| Crystal | Space group | Case | Functional | Remark | Adsorption energy per F atom relative to ½ F$_2$ (negative = bound, no ZPE) [eV] |
|---|---|---|---|---|---|
| copper | #225 | free-standing 0.62 nm thick (111) film, slab of 3 atomic layers, ordered F adlayer (9 atoms/nm²) on the top surface | DFT-r2SCAN | not checked against measurements | -2.95 |
| molybdenum | #229 | free-standing 1.1 nm thick (100) film, slab of 7 atomic layers, ordered F adlayer (10.1 atoms/nm²) on the top surface | DFT-r2SCAN | not checked against measurements; for the clean film: magnetic here, unlike the bulk, perhaps spuriously | -4.57 |
| nickel disilicide | #225 | free-standing 1.24 nm thick (111) film, 12 atomic planes, both surfaces ending in Si 0.78 Å above the adjacent Ni plane as cut, ordered F overlayer adsorbed on the upper surface at a coverage of 8 atoms nm⁻² | RPBE on rescaled r2SCAN geometries | not checked against measurements | -3.81 |
| ruthenium aluminide | #221 | free-standing 1.05 nm thick (110) film, slab of 5 atomic layers, ordered F adlayer (7.9 atoms/nm²) on the top surface | DFT-r2SCAN | not checked against measurements; magnetic here, unlike the bulk, perhaps spuriously | -3.72 |
| nickel monoaluminide | #221 | free-standing 0.72 nm thick (100) film, 5 atomic planes, Al termination on each side, ordered F adsorption on the top surface at 6.1 atoms nm⁻² | DFT-r2SCAN | not checked against measurements | -4.97 |
| iridium | #225 | free-standing 0.67 nm thick (111) film, slab of 3 atomic layers, ordered F adlayer (7.8 atoms/nm²) on the top surface | RPBE on rescaled r2SCAN geometries | not checked against measurements | -2.22 |
| copper dialuminide | #140 | free-standing 0.8 nm thick (100) film, ordered fluorine adsorption at 3.5 atoms/nm² on the upper face of a slab of 8 atomic planes, each side ending in Al initially 1.09 Å from the Al plane beneath | PBEsol on rescaled r2SCAN geometries | not checked against measurements | -4.26 |
| NiSi | Pnma | free-standing 0.67 nm thick (010) film, 4 atomic layers, with 3.5 F atoms/nm² adsorbed in an ordered layer on the top face | RPBE on rescaled r2SCAN geometries | not checked against measurements | -4.04 |